Computed values

r2SCAN shifted to the HSE06 gap run on Cu2FeSiSe4 (space group I-42m) finished: calculated offset of the absorption onset above the band gap = 0.30 eV, photon energy at which the direct absorption coefficient reaches 10 μm⁻¹ = 2.57 eV, 589 nm absorption coefficient due to k-conserving transitions = 0.00 per μm, η_max of an ideal 0.5 μm thick solar cell (direct transitions only) = 13.7 %
r2SCAN+rVV10 run on BaSc₂Bi₂ (space group I4/mmm) finished: D(E_F) = 0.50 per eV per atom
r2SCAN+U run on CoTe₂O₅ (space group Pnma) finished: O 2p electron count per atom (filled states) = 5.1, normalized first moment of the occupied O 2p projected density of states about the VBM = -3.30 eV
r2SCAN+rVV10 run on C₂₀H₁₄I₂N₄O₂ (space group P1̄) finished: electron m* at 28° relative to [11̄0] = 1.5 m₀, electron m* at 2° relative to [110] = 2.6 m₀